Computed values

Ba-Ir compound BaIr in No. 194, (10-10) surface, 11.3 Å film by HSE06 -> average DOS within approximately ±0.2 eV of the Fermi level 0.656 states/eV per atom
V-Sn compound VSn2 in No. 140, (101) surface, 6.2 Å film by r2SCAN -> calculated VBM–CBM gap 0.00 eV
Zr-Ti-Pd compound ZrTiPd in No. 123 by EAM (force field) (remark: doubtful: it relaxed to a cell whose proportions differ from the given one's by over 8%) -> G_Hill 25.91 GPa, E_Hill 73.23 GPa, elastic constant C11 146.0 GPa, elastic constant C12 138.3 GPa, elastic constant C13 137.3 GPa, elastic constant C33 144.4 GPa
Cs2CeIBr5 in No. 8 by r2SCAN -> volume per atom 40.2 A^3/atom